First-principles data

rhombohedral Na2ReI6 (R-3), two-dimensional (2D) nanosheet, 2L by PBE0@PBE → total magnetic moment per atom 0.33 μ_B/atom
tetragonal NaAlSi(100) slab (P4/nmm), 10.2 Å thin film by MACE-MPA-0 (machine-learned potential) → specific surface energy 0.68 J m-2
NiAs-type PtBi(11-20) slab (P63/mmc), 4.3 Å thin film by LDA → average nearest-neighbour interatomic distance 2.690 Å, slab thickness between the outermost nuclei 2.715 Å, min. internuclear distance 2.690 Å
trigonal InGaAsSb(11-20) slab (P3m1), 4.3 Å thin film by GGA-PBEsol → specific surface energy 0.43 J m-2
rock-salt ScN(001) slab, 13.4 Å thin film by PW91 (remark: doubtful: it includes the strain energy of another functional's geometry) → specific surface energy 1.14 J m-2
tetragonal SrCu2Sb2 (P4/nmm), neutral vacancy on the Sr sublattice, 30-atom supercell, referenced to the pure elements by GGA-PBEsol → E_f 3.41 eV
IrCuAl2, thin (110)-oriented layer, thickness ≈ 8 Å by GGA-PBE → theoretical bandgap energy 0.00 eV
VNbN2 (P3m1), (11-20) surface, 6.2 Å film by GGA-PBE → workfunction 4.15 eV